formula & symmetry & system & theory & remark & result \\
\hline
RbCrV2O7 & #13 & (100) facet, terminated by a half-occupied layer of Rb, with O beneath & r²SCAN+U & - & site-projected magnetic moment of the outermost Cr atoms 2.37 μB \\
Pd2MnIn & Fm-3m & (111) surface, ending in half a plane of Mn over Pd & r²SCAN & - & electron work function 3.81 eV \\
Sr10Bi4O3 & #139 & (101) facet, SrO-terminated, with Sr, SrO and Sr beneath and, on the other side, Sr-terminated, with Bi beneath & r²SCAN+rVV10 & - & average surface energy of the two slab faces 0.47 J m⁻²; isotropic part of the mean tensile surface stress 1.2 N/m \\
AgCuGeSe3 & #9 & hydrogen in an interstitial position, at the allowed chemical potentials that minimize its formation energy & r²SCAN with HSE06 band edges & further charges may be stable & formation energy at the VBM for charge state +1 0.92 eV; formation energy at the VBM for charge state -1 2.40 eV \\